{"formula": "zinc-blende gallium arsenide", "sg": "F-43m", "case": "silicon-copper pair (Si_As–Cu_Ga), charge -1, atom: As with 1 Cu at 2.35 Å and 3 Ga at 2.43 to 2.46 Å, 2.4 Å from the defect", "xc": "HSE06 ΔSCF on r2SCAN geometries", "remark": "such values missed their lab check; one k-point can split like atoms by about 0.3 eV", "As 3d core-level shift relative to the perfect crystal [eV]": -0.62}